Computed values

1. wurtzite AlN (P63mc), As on Al's site, neutral, 1e20 defects/cm³, averaged over directions: PBEsol (partly with r²SCAN force constants) + T-matrix and Boltzmann transport (remark: the same calculation in r2SCAN missed its lab check) phonon thermal conductivity at room temperature with the defect's mass mismatch but unchanged force constants 168 W m⁻¹ K⁻¹, κ_lat at room temperature with the defect modeled as a pure force-constant perturbation 134 W m⁻¹ K⁻¹
2. Si, F(Si), off-centre F configuration with q = +1, phonon–electron scattering omitted: r²SCAN + T-matrix and Boltzmann transport (remark: this method missed its lab check on dopants that give free carriers; rough, as it's largely extrapolated to long waves; rough, as an atom is too loosely held to be harmonic) phononic thermal conductivity at room temperature with 1 × 10²¹ defects per cubic centimetre 13.7 W m⁻¹ K⁻¹
3. 4H-SiC (P63mc), Sc on Si's site, 4H polytype, quasi-cubic (k) Si site, charge -1, no free-carrier scattering, 1e20 defects/cm³, averaged over directions: HSE06 (partly with r²SCAN force constants) + T-matrix and Boltzmann transport (remark: the same calculation in r2SCAN missed its lab check on dopants that give free carriers; the defect's scattering is probably a little low; from a small supercell, whose images affect the defect strongly) κ_lat at room temperature with the defect modeled as a pure force-constant perturbation 254 W m⁻¹ K⁻¹
4. beta-Si3N4 (P63/m), C on Si's site, charge -2, C relaxed off the site, no free-carrier scattering, 1e20 defects/cm³: HSE06 (partly with r²SCAN force constants) + T-matrix and Boltzmann transport (remark: the same calculation in r2SCAN missed its lab check on dopants that give free carriers; the defect's scattering is probably a little low; this method makes the pure crystal's conductivity far too high) lattice thermal conductivity perpendicular to the c axis at room temperature 89.6 W m⁻¹ K⁻¹, phonon thermal conductivity parallel to the c-axis at room temperature 159 W m⁻¹ K⁻¹
5. cubic BAs (F-43m), Sn(B), [defect] = 1×10²⁰ cm⁻³, q = +1, ignoring scattering from mobile carriers: r²SCAN + T-matrix and Boltzmann transport (remark: this method missed its lab check on dopants that give free carriers) phonon thermal conductivity at room temperature with the defect's mass mismatch but unchanged force constants 145 W m⁻¹ K⁻¹, κ_lat at room temperature with the defect modeled as a pure force-constant perturbation 191 W m⁻¹ K⁻¹
6. zinc-blende InP (F-43m), Si on P's site, charge -1, no free-carrier scattering, 1e20 defects/cm³: r²SCAN + T-matrix and Boltzmann transport (remark: this method missed its lab check on dopants that give free carriers; the defect's scattering is probably a little low; the change in the bonds probably reaches beyond the atoms calculated) κ_lat at room temperature with the defect modeled as a pure force-constant perturbation 49.2 W m⁻¹ K⁻¹
7. InAs, S(As), [defect] = 1×10²⁰ cm⁻³, q = +1, ignoring scattering from mobile carriers: r²SCAN + T-matrix and Boltzmann transport (remark: this method missed its lab check on dopants that give free carriers; the host's gap nearly or wholly closes in this functional) phonon thermal conductivity at room temperature with the defect's mass mismatch but unchanged force constants 22.6 W m⁻¹ K⁻¹
8. Ge, Mg(i), [defect] = 1×10²⁰ cm⁻³, q = +2, ignoring scattering from mobile carriers: PBEsol (partly with r²SCAN force constants) + T-matrix and Boltzmann transport (remark: the same calculation in r2SCAN missed its lab check on dopants that give free carriers; the host's gap nearly or wholly closes in this functional) κph at room temperature for a 20 nm phonon-boundary scattering length 5.85 W m⁻¹ K⁻¹, κph at room temperature for a 100 nm phonon-boundary scattering length 11.9 W m⁻¹ K⁻¹, κph at room temperature for a 1000 nm phonon-boundary scattering length 22.8 W m⁻¹ K⁻¹
9. GaAs, P(As), neutral, defect concentration 1 × 10²⁰ cm⁻³: r²SCAN + T-matrix and Boltzmann transport (remark: this method missed its lab check) phonon thermal conductivity at room temperature with the defect's mass mismatch but unchanged force constants 38.5 W m⁻¹ K⁻¹, κ_lat at room temperature with the defect modeled as a pure force-constant perturbation 41.6 W m⁻¹ K⁻¹
10. GaInZnO4 (R3m), Si(Zn), ordered structure, charge state +2, phonon-carrier scattering neglected, directionally averaged: r²SCAN + T-matrix and Boltzmann transport (remark: this method missed its lab check on dopants that give free carriers; the defect's scattering is probably a little low; the real, disordered material conducts heat much less well) κ_lat(300 K) at a defect concentration of 1×10¹⁷ cm⁻³ 24.7 W m⁻¹ K⁻¹, kL (300 K, defect conc. 1e18 cm⁻³) 24.6 W m⁻¹ K⁻¹, 300 K lattice thermal conductivity at a defect density of 1E19 cm-3 23.2 W m⁻¹ K⁻¹, kph (300 K, defect conc. 1e20 cm⁻³) 17.9 W m⁻¹ K⁻¹, phononic thermal conductivity at room temperature with 1 × 10²¹ defects per cubic centimetre 9.82 W m⁻¹ K⁻¹
11. β-Ga2O3 (C2/m), Ta on Ga's site, octahedral Ga site, charge +2, no free-carrier scattering, 1e20 defects/cm³, averaged over directions: r²SCAN + T-matrix and Boltzmann transport (remark: this method missed its lab check on dopants that give free carriers) phonon thermal conductivity at room temperature with the defect's mass mismatch but unchanged force constants 15.9 W m⁻¹ K⁻¹
12. bixbyite In2O3 (Ia-3), S(O), neutral, defect concentration 1 × 10²⁰ cm⁻³: PBEsol (partly with r²SCAN force constants) + T-matrix and Boltzmann transport (remark: the same calculation in r2SCAN missed its lab check) phonon thermal conductivity at room temperature with the defect's mass mismatch but unchanged force constants 12.8 W m⁻¹ K⁻¹, κ_lat at room temperature with the defect modeled as a pure force-constant perturbation 11.6 W m⁻¹ K⁻¹
13. zinc-blende AlP (F-43m), Be(Al), [defect] = 1×10²⁰ cm⁻³, q = -1, ignoring scattering from mobile carriers: HSE06 (partly with r²SCAN force constants) + T-matrix and Boltzmann transport (remark: the same calculation in r2SCAN missed its lab check on dopants that give free carriers; the defect's scattering is probably a little low) κ_lat at room temperature with the defect modeled as a pure force-constant perturbation 96.7 W m⁻¹ K⁻¹
14. c-BP, Sb(B), neutral, defect concentration 1 × 10²⁰ cm⁻³: HSE06 (partly with r²SCAN force constants) + T-matrix and Boltzmann transport (remark: the same calculation in r2SCAN missed its lab check; rough, as its electronic state depends on the k-points) phonon thermal conductivity at room temperature with the defect's mass mismatch but unchanged force constants 148 W m⁻¹ K⁻¹, κ_lat at room temperature with the defect modeled as a pure force-constant perturbation 177 W m⁻¹ K⁻¹
15. C (Fd-3m), Co(i), [defect] = 1×10²⁰ cm⁻³, q = -1, ignoring scattering from mobile carriers: r²SCAN + T-matrix and Boltzmann transport (remark: this method missed its lab check on dopants that give free carriers) κph at room temperature for a 20 nm phonon-boundary scattering length 55.3 W m⁻¹ K⁻¹, κph at room temperature for a 100 nm phonon-boundary scattering length 126 W m⁻¹ K⁻¹, κph at room temperature for a 1000 nm phonon-boundary scattering length 202 W m⁻¹ K⁻¹
16. BN (F-43m), interstitial F, charge +1, no free-carrier scattering, 1e20 defects/cm³: HSE06 (partly with r²SCAN force constants) + T-matrix and Boltzmann transport (remark: the same calculation in r2SCAN missed its lab check on dopants that give free carriers; the defect's scattering is probably a little low; from a small supercell, whose images affect the defect strongly) phonon thermal conductivity at room temperature including only the defect's force-constant perturbation and not its mass 525 W m⁻¹ K⁻¹
17. MgO, B(Mg), off-centre B configuration with q = +1, phonon–electron scattering omitted: PBEsol (partly with r²SCAN force constants) + T-matrix and Boltzmann transport (remark: the same calculation in r2SCAN missed its lab check on dopants that give free carriers; the defect's scattering is probably a little low) κ_lat(300 K) at a defect concentration of 1×10¹⁷ cm⁻³ 54.2 W m⁻¹ K⁻¹, kL (300 K, defect conc. 1e18 cm⁻³) 54.0 W m⁻¹ K⁻¹, 300 K lattice thermal conductivity at a defect density of 1E19 cm-3 52.0 W m⁻¹ K⁻¹, kph (300 K, defect conc. 1e20 cm⁻³) 40.4 W m⁻¹ K⁻¹, phononic thermal conductivity at room temperature with 1 × 10²¹ defects per cubic centimetre 21.0 W m⁻¹ K⁻¹
18. α-Al2O3 (R-3c), In on Al's site, neutral, 1e20 defects/cm³, averaged over directions: r²SCAN + T-matrix and Boltzmann transport (remark: this method missed its lab check) phonon thermal conductivity at room temperature with the defect's mass mismatch but unchanged force constants 30.4 W m⁻¹ K⁻¹, κ_lat at room temperature with the defect modeled as a pure force-constant perturbation 35.8 W m⁻¹ K⁻¹
19. AlAs, Sn(Al), [defect] = 1×10²⁰ cm⁻³, q = +1, ignoring scattering from mobile carriers: r²SCAN + T-matrix and Boltzmann transport (remark: this method missed its lab check on dopants that give free carriers; the defect's scattering is probably a little low) κ_lat at room temperature with the defect modeled as a pure force-constant perturbation 81.2 W m⁻¹ K⁻¹
20. monoclinic ZrO2, directionally averaged: HSE06 (partly with r²SCAN force constants) + Boltzmann transport (3- and 4-phonon scattering) (remark: not checked against measurements; the host's anharmonic force constants fit less well than usual) lattice thermal conductivity at room temperature without isotope scattering 11.2 W m⁻¹ K⁻¹
21. wurtzite GaN (P63mc), Si on N's site, charge -1, no free-carrier scattering, 1e20 defects/cm³, averaged over directions: PBEsol (partly with r²SCAN force constants) + T-matrix and Boltzmann transport (remark: the same calculation in r2SCAN missed its lab check on dopants that give free carriers; the change in the bonds probably reaches beyond the atoms calculated) phonon thermal conductivity at room temperature with the defect's mass mismatch but unchanged force constants 219 W m⁻¹ K⁻¹
22. GaP, Mo(Ga), [defect] = 1×10²⁰ cm⁻³, q = -1, ignoring scattering from mobile carriers: HSE06 (partly with r²SCAN force constants) + T-matrix and Boltzmann transport (remark: the same calculation in r2SCAN missed its lab check on dopants that give free carriers; from a small supercell, whose images affect the defect strongly) phonon thermal conductivity at room temperature with the defect's mass mismatch but unchanged force constants 88.1 W m⁻¹ K⁻¹
23. wurtzite BeO, C(Be), q = -4, C relaxed into a vacancy–C_i-like complex, phonon–electron scattering omitted, n_def = 1 × 10^20 cm^-3: PBEsol (partly with r²SCAN force constants) + T-matrix and Boltzmann transport (remark: the same calculation in r2SCAN missed its lab check on dopants that give free carriers; the defect's scattering is probably a little low) lattice thermal conductivity perpendicular to the c axis at room temperature 93.9 W m⁻¹ K⁻¹, phonon thermal conductivity parallel to the c-axis at room temperature 99.4 W m⁻¹ K⁻¹
24. rutile SnO2 (P42/mnm), Er on Sn's site, charge -1, no free-carrier scattering, 1e20 defects/cm³, averaged over directions: r²SCAN + T-matrix and Boltzmann transport (remark: this method missed its lab check on dopants that give free carriers; the defect's scattering is probably a little low) κph at room temperature for a 20 nm phonon-boundary scattering length 10.4 W m⁻¹ K⁻¹, κph at room temperature for a 100 nm phonon-boundary scattering length 18.4 W m⁻¹ K⁻¹, κph at room temperature for a 1000 nm phonon-boundary scattering length 27.7 W m⁻¹ K⁻¹